A hydroxyl's O at interstitial H (charge -1; with two electrons trapped on metals) in amorphous In-Ga-Zn oxide (In:Ga:Zn = 2:2:1) was studied in HSE06 ΔSCF on r²SCAN geometries (remark: a learned potential made the glass; without the cell's charged background, about 0.2 eV higher per unit of positive charge; some sites may ionize in a larger cell; some sites aren't minima in HSE06; some sites include a lasting rearrangement of the glass; most sites are probably less stable than at charge +1), where its O 1s XPS binding-energy shift from the element's average in the defect-free film (mean over the 6 sites 3-fold coordinated by In) equals 0.82 eV, its mean O 1s binding-energy shift of the 4 sites coordinated by 1 In and 1 Ga, referenced to the mean for O in the defect-free film equals 1.31 eV and its avg. ΔBE(O 1s) (4 sites bonded to 1 In + 1 Ga + 1 Zn, vs. mean O BE of the defect-free film) equals 1.23 eV.